Computed values

DFT (LDA) predicts that tetradymite-type Bi2Te2Se has a computed band gap of 0.00 eV. In experiments on Bi2Te2Se (R-3m), the band gap is 0.3 eV. evGW@r²SCAN predicts that NaLaIn2I6 in R3 has a computed band gap of 5.08 eV. DFT-PBEsol predicts that AuLi in P2_13 has a computed band gap of 0.00 eV. r²SCAN+D3(BJ) gives Ti2PSe2 in C2/m a computed band gap of 0.00 eV. DFT-HSE06 gives W2AlInO8 in Cm a computed band gap of 2.02 eV. DFT-HSE06 predicts that Al3BSb3As in Amm2 has a computed band gap of 0.84 eV. DFT-HSE06 gives Ga2Al3O8 in C2/m a computed band gap of 0.00 eV. BLYP gives Au2SiSe3 in Cmc2_1 a computed band gap of 1.26 eV. DFT-HSE06 predicts that Tl3TeBr in C2/m (-3% biaxial strain in the (100) plane) has a computed band gap of 0.89 eV. HSE03 predicts that CoNi5 in P4/mmm (-0.8% uniaxial strain along [110]) has a computed band gap of 0.00 eV. r²SCAN+D3(BJ)-ATM predicts that LaScGeO5 in C2/c has a computed band gap of 4.56 eV. r²SCAN-L gives Cu4Zn2Sn2Se7S in P1 a computed band gap of 0.00 eV. optB88-vdW predicts that Sn3Si11 in I-4m2 (remark: doubtful: the gap is so narrow that the bands may be crossed or inverted) has a computed band gap of 0.08 eV. DFT (LDA) predicts that ScTi2Co3 in P4/mmm has a computed band gap of 0.00 eV. r²SCAN+D3(BJ)+SOC gives Nb4Pt in Fmmm a computed band gap of 0.00 eV. DFT-HSE06 predicts that MoVN2 in P-6 has a computed band gap of 0.00 eV.